Calculated properties

Q: What does PBEsol on HSE06 geometries give for the (La_Hf–Sc_Hf) defect complex in monoclinic HfO2 (P21/c, no. 14) (charge -1, spin 1/2, about C1 symmetry, nucleus: Hf with 7 O at 2.01 to 2.32 Å, 2.07 Å from the atom with the most spin) (remark: this charge is never the stable one; the isotropic part lacks core polarization)?
A: The ¹⁷⁷Hf isotropic hyperfine parameter a_iso is -16.1 MHz and the ¹⁷⁷Hf dipolar HFC A_dip (A∥ = A_iso + 2A_dip) is -0.71 MHz.